Calculated properties

compound, space group, case, functional, remark, result
Pt₂Al₃(112̄0) surface, "P3̄m1, #164", 4.2 Å thick, DFT-r2SCAN, -, mean nearest-neighbour (NN) spacing 2.515 Å; slab thickness between the outermost nuclei 2.087 Å; shortest interatomic contact 2.509 Å
YLuCu₄O₈, "I4̄, #82", -, DFT-r2SCAN, -, DOS near EF (about ±0.4 eV) 0.240 states/eV per atom; near-EF spin polarization 87.62 %; maximum spin magnetic moment on a single atom 0.322 μ_B; alloy formation enthalpy from the I41/a parent compounds YCu₂O₄ and LuCu₂O₄ 0.244 meV/atom
Hf₄GeC₂P(112̄0) surface, "P6̄m2, #187", 8.3 Å thick, DFT-r2SCAN, -, surface formation energy 2.31 J/m²
Mg₂BiO₄, "I4₁/amd, #141", "neutral interstitial carbon atom, 28-atom cell, μi = μi(pure element)", DFT-HSE06, doubtful: it includes the strain energy of another functional's geometry, E_f -1.21 eV